Simulation summary

According to PBEsol, tetragonal WMo2Co2 (#107) has a magnetization M of 0.3 μB/atom.
At the HSEsol level, tetragonal TiAg2Au (#139) shows a magnetization M of 0.2 μB/atom.
According to HSE12s, rhombohedral Ge2MnSe4 (#166) (3 GPa) has a magnetization M of 0.6 μB/atom.
According to optB86b-vdW, rhombohedral cesium hexafluoroosmate(V) (#166) has a magnetization M of 0.4 μB/atom.
According to r2SCAN, trigonal TaMn3Ge2C2 (#156) has a magnetization M of 0.8 μB/atom.
According to rVV10, monoclinic MoTeS4 (#10) has a magnetization M of 0.1 μB/atom.
At the HSE06 level, In2MnSnS4 (I-42m) shows a magnetization M of 0.0 μB/atom.
At the HSEsol level, Fe2Co3Si (P-3m1) shows a magnetization M of 1.8 μB/atom.